Calculated properties

Q: What does r2SCAN+rVV10 with HSE06 band edges give for Cu on Sr's site in SrCuSb (space group P63/mmc) (in the growth that favours it most)?
A: The formation energy (E_F = E_g/2) is 1.06 eV.

Task: estimate the r²SCAN result for the (110) Ta₂Ni₃S₈ surface (space group Pbam) (top layer Ni, then S, S and Ta, from the bulk band edges).
Answer: VBM depth below vacuum 5.72 eV

Task: estimate the r2SCAN+rVV10 result for the (001) surface of Ag2MnAlSe4 (space group I-4) (ending in Ag (out of AgMn) over 2 Se and, on the other side, ending in Mn (out of AgMn) over 2 Se).
Answer: surface energy averaged over both terminations 0.57 J/m² and mean direction-averaged surface stress (tensile positive) -0.3 N/m

Q: What does r2SCAN with HSE06 band edges give for a Be-on-Si antisite defect (Be_Si) in chalcopyrite BeSiAs₂ (space group I4̄2d) (remark: further charges may be stable)?
A: The N_unpaired (q = 0) is 0.00, the N_unpaired (q = -1) is 1 and the N_unpaired (q = -2) is 0.00.

Task: estimate the r2SCAN+U result for the (010) BaMnFeF₇ surface (space group P2₁/c) (top layer F, then F).
Answer: displacement of surface fluorine atoms away from the middle of the slab -0.10 Å

Task: estimate the r2SCAN+rVV10 result for copper selenite (space group C2/m).
Answer: E_form -0.81 eV atom⁻¹
Experimentally, CuSeO3 (orthorhombic, Pbca) has a formation enthalpy of -431.5 kJ/mol (298 K).

Q: What does r2SCAN+rVV10 on a learned potential's paths give for K migration by the interstitial mechanism in K2S3 (space group Cmc21) (charge: 1, path: the easiest)?
A: The barrier height for migration is 0.25 eV.

Task: estimate the r2SCAN with HSE06 band edges result for interstitial Ag in Ag2Ta4O11 (space group R-3c).
Answer: (1+/1-) thermodynamic transition level above the valence band edge 3.76 eV and (1+/1-) thermodynamic transition level below the conduction band edge 0.37 eV

Q: What does r²SCAN give for a pair made of Ca at the Ga position and Ge at the Ga position (Ca_Ga–Ge_Ga) in hexagonal gallium nitride?
A: The E_bind (Ca_Ga⁰ + Ge_Ga¹⁺ -> (Ca_Ga-Ge_Ga)¹⁺, isolated defects minus complex) is 0.24 eV and the E_bind (Ca_Ga¹⁻ + Ge_Ga¹⁺ -> (Ca_Ga-Ge_Ga)⁰, isolated defects minus complex) is 0.54 eV.

Q: What does r2SCAN with HSE06 band edges give for N at the S position (N_S) in calcium thiosilicate (space group Pnma) (direct coordinates 0.05 0.25 0.72, Wyckoff symbol 4c)?
A: The spectral width of the emission at T = 300 K (e⁻ capture, initial q = 0) is 0.55 eV.

Q: What does r2SCAN with HSE06 band edges give for a missing S atom (v_S) in Y₃ONS₂ (space group C2/m) (Wyck. 4i, x/a = 0.22, y/b = 0, z/c = 0.15) (remark: further charges may be stable)?
A: The zero-phonon line for electron capture in charge state +2 is 1.72 eV, the reorganisation energy λ for electron capture by a centre of charge +2 is 0.55 eV, the mean energy of the phonons coupled to electron capture by a center of charge +2 is 37 meV, the lower limit of the Huang-Rhys parameter for electron capture at q = +2 is 14.8, the classical barrier for nonradiative electron capture in the +2 charge state is 0.62 eV and the E_em (radiative e⁻ capture, initial charge +2) is 1.17 eV.

Task: estimate the r²SCAN result for a self-localized hole in scandium tantalate (space group Pnc2).
Answer: polaron self-trapping energy 0.71 eV, trap level above the valence band edge 1.90 eV, lattice distortion energy 1.19 eV and hopping activation energy E_a 0.22 eV